Simulation summary

formula; symmetry; method; calculated E_gap [eV]
tin manganese oxide (SnMnO4); P21/c, monoclinic; PBEsol+DMFT; 2.1